Calculated properties

HISS run on tetragonal YCuOTe in P4/nmm finished: calculated band-gap energy = 2.42 eV